First-principles data

Q: What does LDA give for TaBS (R-3m) (on the lattice of TaBSe)?
A: The electronic DOS in a window of about ±0.2 eV centered on the Fermi energy is 0.164 states/eV per atom.

Task: estimate the PBEsol+U result for Lu₂B (lutetium boride) (Fm3̄m).
Answer: lowest optical-branch frequency at the BZ center (negative for an imaginary mode) 131.3 cm⁻¹

Q: What does LDA give for As1 B2 P1 (P4̄m2) (at 12 GPa) (remark: doubtful)?
A: The one-third of the trace of the high-frequency dielectric tensor is 9.437 and the n_∞ (orientational average) is 3.072.

Task: estimate the LDA result for As1 B5 Bi2 P2 (C2) (at 5 GPa).
Answer: calculated minimum direct energy gap 1.575 eV